DFT results

Within r2SCAN+SOC, FeLaP2 (space group P4/nmm) is found to have a magnetic anisotropy energy density of 0.62 MJ/m³ and a MCA energy of 0.29 meV per magnetic atom.